DFT-HSE06 predicts that PbTiO4 [I41md] has a calculated least direct gap of 2.69 eV, a calculated band gap with spin-orbit coupling of 2.71 eV, a density of 7.37 g/cm³ and an energy above competing phases of 91 meV/atom. DFT-HSE06 predicts that tetragonal WSiO5 [#87] has a calculated least direct gap of 3.54 eV. DFT-HSE06 gives monoclinic Zn24Se6S17 [#6] a calculated least direct gap of 2.85 eV. DFT-HSE06 gives orthorhombic CsTcO4 [#60] a calculated least direct gap of 5.02 eV.